Relaxed structures from a DFT study of these cases:
- the reaction Ni* + TMEDA(g) → Ni(TMEDA)* (TMEDA = tetramethylethylenediamine) at the added Ni atom (originally bonded to 4 Cl) on NiCl2(10-14) with one added NiCl2 unit
- the reaction Ni(TMEDA)* + 2 Cl* → NiCl2(TMEDA)(g) (TMEDA = tetramethylethylenediamine) at the added Ni atom (originally bonded to 4 Cl) on NiCl2(10-14) with one added NiCl2 unit
- the reaction Ni* + 2 Cl* → NiCl2(g) at the added Ni atom (originally bonded to 4 Cl) on NiCl2(10-14) with one added NiCl2 unit
- the reaction Ni* + 2 Cl* + TMEDA(g) → NiCl2(TMEDA)(g) (TMEDA = tetramethylethylenediamine) at the added Ni atom (originally bonded to 4 Cl) on NiCl2(10-14) with one added NiCl2 unit
- the etch reaction NiCl2(s) + TMEDA(g) → NiCl2(TMEDA)(g) (TMEDA = tetramethylethylenediamine) of bulk NiCl2 (R-3m)
- the added Ni atom (originally bonded to 4 Cl) carrying 1 TMEDA (TMEDA = tetramethylethylenediamine) on NiCl2(10-14) with one added NiCl2 unit

They can include metastable forms and reference structures, such as a clean host or a free molecule. Learned potentials proposed many of the starting structures, and made any amorphous part.

A slab (C6Cl50H16N2Ni25, net moment 50 μB), relaxed in r2SCAN+rVV10 with the first 18 atoms held:
99
Lattice="12.4831 0 0 -4.6805 11.5724 0 0 0 30" pbc="T T F"
Cl 9.55 1.821 6
Cl 6.689 3.749 6
Cl 3.828 5.678 6
Cl 0.968 7.607 6
Cl -1.893 9.536 6
Cl 7.73 11.464 6
Cl 4.924 1.132 6.312
Cl 2.064 3.06 6.312
Cl -0.797 4.989 6.312
Cl 8.825 6.918 6.312
Cl 5.965 8.847 6.312
Cl 3.104 10.775 6.312
Ni 7.295 1.563 6.384
Ni 4.435 3.492 6.384
Ni 1.574 5.42 6.384
Ni -1.287 7.349 6.384
Ni 8.336 9.278 6.384
Ni 5.475 11.207 6.384
Cl 2.514 0.652 8.742
Ni 4.867 1.04 8.718
Cl 7.221 1.45 8.7
Cl -0.343 2.576 8.728
Ni 2.011 2.982 8.71
Cl 4.365 3.388 8.703
Cl 9.284 4.501 8.739
Ni -0.849 4.91 8.708
Cl 1.508 5.321 8.704
Ni 8.763 6.83 8.712
Cl -1.354 7.244 8.701
Ni 5.895 8.753 8.733
Cl 8.259 9.168 8.699
Ni 3.042 10.676 8.734
Cl 5.398 11.095 8.702
Cl 6.407 6.429 8.767
Cl 3.55 8.351 8.804
Cl 0.696 10.279 8.771
Cl 0.104 0.162 11.136
Ni 2.466 0.589 11.124
Cl 4.809 0.987 11.104
Cl 9.73 2.088 11.137
Ni -0.396 2.501 11.097
Cl 1.949 2.912 11.103
Ni 9.244 4.438 11.121
Cl -0.892 4.827 11.099
Cl 8.74 6.76 11.091
Cl 5.877 8.701 11.124
Cl -1.726 9.835 11.137
Cl 2.994 10.638 11.127
Cl 6.903 4.018 11.153
Ni 6.382 6.369 11.161
Ni 3.512 8.297 11.227
Ni 0.648 10.22 11.168
Cl 4.037 5.971 11.315
Cl 1.166 7.894 11.306
Ni 0.022 0.042 13.444
Ni 9.653 1.969 13.445
Ni -1.814 9.709 13.441
Cl -0.468 2.408 13.51
Ni 6.837 3.915 13.463
Cl 6.463 6.282 13.546
Cl 2.368 0.51 13.555
Cl 9.216 4.328 13.552
Cl 3.488 8.294 13.601
Cl 0.518 10.222 13.563
Ni 4.105 5.936 13.743
Cl -1.256 7.509 13.691
Ni 1.073 7.891 13.738
Cl 4.605 3.633 13.803
Cl 7.423 1.722 13.885
Cl 8.421 9.444 13.866
Cl 5.581 11.367 13.876
Cl 1.752 5.588 13.988
H -0.549 4.994 15.139
H 1.214 3.333 15.379
Cl 4.294 6.104 16.103
Cl 0.991 8.006 16.102
C -0.704 4.956 16.214
H -1.443 4.179 16.443
Ni 2.06 6.016 16.419
C 1.071 3.328 16.456
H -1.068 5.928 16.54
H 0.355 2.54 16.718
H 2.03 3.12 16.934
N 0.575 4.651 16.892
C 0.387 4.666 18.367
N 2.225 6.273 18.516
H 3.587 7.862 18.472
H 1.889 8.347 18.541
H -0.663 4.486 18.614
H 0.218 6.801 18.571
H 3.027 4.317 18.711
H 0.961 3.846 18.798
H 4.189 5.628 18.823
C 0.844 5.988 18.945
C 2.618 7.634 18.914
C 3.184 5.321 19.099
H 0.771 5.971 20.042
H 2.685 7.705 20.007
H 3.092 5.306 20.193
